Calculated properties

titanium disilicide (No. 70), H interstitial (Hᵢ), ground-state configuration, H adjacent to 2 Si and 2 Ti; r²SCAN; shortest hydrogen-silicon distance 1.79 Å; shortest hydrogen-titanium distance 1.83 Å; distance between the H atom and the closest Si site of the perfect lattice 1.62 Å